Simulation summary

1. BiAg$_3$Te$_4$ (No. 12), sulfur-for-tellurium substitution (next to 4 Ag and 2 Bi), 1 in 12: LDA electronic DOS in a window of about ±0.4 eV centered on the Fermi energy 0.425 states/eV per atom